Within optB86b-vdW on r2SCAN geometries, migration of the Ir interstitial in hafnium nitride (Fm-3m, no. 225) (remark: not checked against measurements) is found to have a migration barrier in all three dimensions of 1.41 eV, a highest saddle-point energy along the Ir diffusion path relative to bulk Ir of 10.47 eV, an energy cost of the true interstitial over the most stable form, where it replaces a host atom on its site of 1.07 eV and an activation energy for migration as a true interstitial, with no stop on a host atom's site of 0.34 eV.

Vacancy-assisted Ge migration in tungsten carbide (P-6m2, no. 187) (occupying the W lattice site, associated with a missing W atom) was studied in RPBE on r2SCAN geometries (remark: not checked against measurements; activation energies built on it missed their lab check), where its in-plane migration barrier, (001) plane equals 3.34 eV, its upper bound on the migration barrier for three-dimensional diffusion equals 4.03 eV and its maximum saddle-point energy of the dopant-moving jumps, with the lowest dopant–vacancy pair as zero equals 0.37 eV.

Within RPBE, diffusion of the N self-interstitial along the Σ13 (510)[001] symmetric tilt grain boundary in rock-salt TiN (remark: not checked against measurements) is found to have a [001] migration barrier of 1.16 eV.

Within DFT-r2SCAN, vacancy-assisted Pt migration in Ni<sub>2</sub>Al<sub>3</sub> (P-3m1, no. 164) (occupying the Al lattice site, associated with a missing Al atom) (remark: not checked against measurements; an upper bound; activation energies built on it missed their lab check) is found to have an in-plane migration barrier, (001) plane of 1.46 eV, an upper bound on the migration barrier for three-dimensional diffusion of 2.27 eV and a maximum saddle-point energy of the dopant-moving jumps, with the lowest dopant–vacancy pair as zero of 1.41 eV.